Computed values

Ba2Ag2Te3 (C2/m); r²SCAN; energy of formation: -1.24 eV/atom
AgBSe₂ (I-42d); r²SCAN; energy of formation: -0.13 eV/atom
RhSi₂ (Fm-3m); r²SCAN; energy of formation: -0.50 eV/atom
Fe2Co3 (I4/mmm); r²SCAN; energy of formation: -0.18 eV/atom
Ti₃MoRh (Cmcm); r²SCAN; energy of formation: -0.45 eV/atom
BiTaO4 (Pnna); HSE06; energy of formation: -2.26 eV/atom
K₂SnP₂ (Ibam); r2SCAN+rVV10; energy of formation: -0.47 eV/atom
CuHg₂AlS₄ (I-42m); HSE06; energy of formation: -0.60 eV/atom